Calculated properties

the gas-phase dissociative ionization e⁻ + HfCpMe2 → HfCpMe + CH3⁺ + 2 e⁻ was studied in ωB97M-V//ωB97X-D3(BJ) (remark: not checked against measurements; spin-contaminated), where its thermochemical threshold at 0 K equals 12.83 eV.
Within ωB97M-V//ωB97X-D3(BJ), the dipolar dissociation (DD) channel e⁻ + MoCl(OH) → Cl⁻ + [Mo(OH)]⁺ + e⁻ (gas phase) (remark: not checked against measurements) is found to have a thermochemical threshold at 0 K of 8.07 eV.
the gas-phase dissociative ionization e⁻ + SnCp → Sn⁺ + Cp + 2 e⁻ was studied in B2GP-PLYP-D3(BJ)//ωB97X-D3(BJ) (remark: not checked against measurements), where its thermochemical threshold at 0 K equals 9.59 eV.
dissociative electron attachment to gas-phase TaH$_{2}$F$_{3}$ yielding TaH$_{2}$F$_{2}$⁻ + F was studied in CCSD(T)//ωB97X-D3(BJ) (remark: not checked against measurements; a ground state's spin is unsure), where its thermochemical threshold at 0 K equals 4.97 eV.
dissociative electron attachment to gas-phase CoF$_{2}$(OH) producing CoF$_{2}$⁻ and OH was studied in r2SCAN-D4//ωB97X-D3(BJ) (remark: not checked against measurements), where its thermochemical threshold at 0 K equals 0.62 eV.
Within ωB97M-V//ωB97X-D3(BJ), the gas-phase dissociative electron attachment e⁻ + BCl(NEtMe) → BCl⁻ + NEtMe (remark: not checked against measurements) is found to have a thermochemical threshold at 0 K of 3.65 eV.
the gas-phase EI fragmentation pathway MnF$_{4}$ + e⁻ → MnF$_{3}$ + F⁺ + 2e⁻ was studied in PBE0-D3(BJ)//ωB97X-D3(BJ) (remark: not checked against measurements), where its thermochemical threshold at 0 K equals 19.72 eV.
Within r2SCAN-D4//ωB97X-D3(BJ), the Ru(OH)⁺ + OH⁻ channel in the electron-impact ion-pair dissociation of gas-phase Ru(OH)$_{2}$ (remark: not checked against measurements) is found to have a thermochemical threshold at 0 K of 10.10 eV.
Within B2GP-PLYP-D3(BJ)//ωB97X-D3(BJ), the gas-phase dissociative electron attachment e⁻ + W(CO)5(CNMe) → W(CO)5⁻ + CNMe (CNMe: methyl isocyanide) (remark: not checked against measurements) is found to have a thermochemical threshold at 0 K of 0.17 eV.
the dipolar dissociation (DD) channel e⁻ + HfCl$_{4}$(C$_{2}$H$_{4}$) → Cl⁻ + [HfCl$_{3}$(C$_{2}$H$_{4}$)]⁺ + e⁻ (gas phase) was studied in r2SCAN-D4//ωB97X-D3(BJ) (remark: not checked against measurements), where its thermochemical threshold at 0 K equals 7.67 eV.
Within r2SCAN-D4//ωB97X-D3(BJ), the gas-phase dissociative electron attachment e⁻ + Ir(allyl)2 → Ir(allyl) + allyl⁻ (remark: not checked against measurements) is found to have a thermochemical threshold at 0 K of 3.29 eV.
Within CCSD(T)//ωB97X-D3(BJ), the gas-phase electron-impact dissociative ionization Ga(GeH$_{3}$)Cl$_{2}$ + e⁻ → Ga(GeH$_{3}$)Cl⁺ (rearranged) + Cl + 2e⁻ (remark: not checked against measurements) is found to have a thermochemical threshold at 0 K of 10.58 eV.
the gas-phase dissociative electron attachment e⁻ + BClBr2 → BBr2 + Cl⁻ was studied in PBE0-D3(BJ)//ωB97X-D3(BJ) (remark: not checked against measurements), where its thermochemical threshold at 0 K equals 1.45 eV.
Within B2GP-PLYP-D3(BJ)//ωB97X-D3(BJ), the gas-phase dissociative electron attachment e⁻ + ZrH2F → ZrH2 + F⁻ (remark: not checked against measurements) is found to have a thermochemical threshold at 0 K of 3.59 eV.
Within ωB97M-V//ωB97X-D3(BJ), the dipolar dissociation (DD) channel e⁻ + CH$_{2}$Cl → Cl⁻ + [CH$_{2}$]⁺ + e⁻ (gas phase) (remark: not checked against measurements) is found to have a thermochemical threshold at 0 K of 10.79 eV.
Within r2SCAN-D4//ωB97X-D3(BJ), dissociative electron attachment to gas-phase NiBr(NH$_{2}$) yielding Ni(NH$_{2}$)⁻ + Br (remark: not checked against measurements; a ground state's spin is unsure) is found to have a thermochemical threshold at 0 K of 3.06 eV.
Within r2SCAN-D4//ωB97X-D3(BJ), dissociative electron attachment to gas-phase SiF$_{2}$Cl$_{2}$ yielding SiFCl$_{2}$⁻ + F (remark: not checked against measurements) is found to have a thermochemical threshold at 0 K of 4.02 eV.
the gas-phase dissociative electron attachment e⁻ + InMe2(NiPr2) → InMe2 + NiPr2⁻ was studied in ωB97M-V//ωB97X-D3(BJ) (remark: not checked against measurements), where its thermochemical threshold at 0 K equals 1.95 eV.
the gas-phase dissociative electron attachment e⁻ + SiMe2(tBu) → SiMe(tBu)⁻ + CH3 was studied in PBE0-D3(BJ)//ωB97X-D3(BJ) (remark: not checked against measurements), where its thermochemical threshold at 0 K equals 2.13 eV.
Within ωB97M-V//ωB97X-D3(BJ), the gas-phase dissociative ionization e⁻ + Rh(thd)(CO)2 → Rh(thd)(CO) + CO⁺ + 2 e⁻ (thd: 2,2,6,6-tetramethyl-3,5-heptanedionato) (remark: not checked against measurements) is found to have a thermochemical threshold at 0 K of 16.25 eV.
the gas-phase dissociative electron attachment e⁻ + AlCl2(Me-amd) → AlCl(Me-amd)⁻ + Cl (Me-amd: N,N'-dimethylacetamidinato) was studied in B2GP-PLYP-D3(BJ)//ωB97X-D3(BJ) (remark: not checked against measurements), where its thermochemical threshold at 0 K equals 4.53 eV.
the gas-phase ion-pair formation e⁻ + MoCpCl(CO)2 → MoCl(CO)2⁺ + Cp⁻ + e⁻ was studied in B2GP-PLYP-D3(BJ)//ωB97X-D3(BJ) (remark: not checked against measurements; a ground state's spin is unsure), where its thermochemical threshold at 0 K equals 10.48 eV.
dissociative electron attachment to gas-phase CrOCl yielding CrO⁻ + Cl was studied in CCSD(T)//ωB97X-D3(BJ) (remark: not checked against measurements; some of this molecule's thresholds have a large triples correction; a ground state's spin is unsure), where its thermochemical threshold at 0 K equals 3.35 eV.
the gas-phase dissociative electron attachment e⁻ + SiMe3(OCH2CF3) → SiMe2(OCH2CF3) + CH3⁻ was studied in ωB97M-V//ωB97X-D3(BJ) (remark: not checked against measurements), where its thermochemical threshold at 0 K equals 4.03 eV.